DFT results

[DFT-r2SCAN] Cu2LiP2Y [P-3m1]: mean Bader charge (Li) = 0.86 e, mean Bader charge (Y) = 1.80 e, mean Bader charge (Cu) = 0.04 e, mean Bader charge (P) = -1.37 e
[r²SCAN+rVV10] Ga3Na2Sb3 [Pnma]: shear modulus = 24.2 GPa, Young's modulus = 59.7 GPa, Poisson ratio = 0.23, density = 4.98 g/cm³, hydrostatic bulk modulus = 35.5 GPa, universal anisotropy index = 0.46
[DFT-r2SCAN] NPdTi2Zr [P4/mmm]: permittivity at 633 nm (ε1) = 2.1, permittivity at 633 nm (ε2) = 16
[DFT-r2SCAN] Ga2Pt9Zr [P4/mmm]: resistivity times mean free path along worst axis = 17.5 ×10⁻¹⁶ Ω m²
[r²SCAN+rVV10] C7H5F2NO [P21]: gap slope with pressure = -181 meV/GPa, calculated gap slope with log volume = 2.42 eV, calculated least direct gap slope with log volume = 1.94 eV, hydrostatic bulk modulus = 13.3 GPa
[DFT-r2SCAN] NaO6PdSr3 [R-3c]: bulk modulus = 103 GPa
[DFT-r2SCAN] AgCa2O6Sb [P21/m], 121Sb Mössbauer resonance: isomer shift against InSb (Sb) = 7.72 mm/s, quadrupole coupling (Sb) = 7.13 mm/s, field gradient Vzz (Sb) = -16.3 ×10²¹ V/m², field gradient's asymmetry (Sb) = 0.27
[DFT-r2SCAN] ScCoIn [Cmcm]: formation energy = -0.34 eV/atom
[DFT-r2SCAN] Al5Ga4 [Cmmm]: absorption of a small sphere in water (400 to 700 nm) = 3.1 μm²/μm³, absorption of a small sphere in water (700 to 1350 nm) = 1.0 μm²/μm³
[DFT-r2SCAN] IrYZn [Cmcm]: states at Fermi level with spin-orbit coupling = 0.48 per eV per atom, cohesive energy with spin-orbit coupling = 4.70 eV/atom
[DFT-r2SCAN] Ag2Al3 [P1]: states at the Fermi level per eV per atom of its element (Ag 4d) = 0.067, states at the Fermi level per eV per atom of its element (Al 3p) = 0.27
[DFT-r2SCAN] Pt4Sr3Zn4 [Immm]: elastic constant (C44) = 24.8 GPa, elastic constant (C55) = 28.6 GPa, elastic constant (C66) = 26.4 GPa